Calculated properties

Co(0001) (clean surface), reaction Ru(tmm)(CO)3 → C7H5O3Ru* + H* (by C-H scission; Ru(tmm)(CO)3 = tricarbonyl(trimethylenemethane)ruthenium) at a full inhibitor layer of acetic acid (bound by AcOH → C2H3O2* + ½ H2; 6.8 per nm²), 1.47 nm² slab cell, gas phase at 10 Pa by transition-state theory on r2SCAN+rVV10 (remark: not checked against measurements; an unconfirmed saddle; assumes that the H is carried off; the inhibitors move aside, over an unknown barrier; with estimated vibrations) → log10 of the net rate per site in s⁻¹ at 150 °C, for this reaction in the absence of competing ones -29.5, log10 of the net rate per site in s⁻¹ at 250 °C, for this reaction in the absence of competing ones -24.1, log10 of the net rate per site in s⁻¹ at 350 °C, for this reaction in the absence of competing ones -20.5
gaseous MoCl2(PMe3), name: dichloro(trimethylphosphine)molybdenum by ωB97M-V without VV10//ωB97X-D3(BJ) (remark: not checked against measurements) → mean static electronic polarizability ⟨α⟩ 19.8 Å^3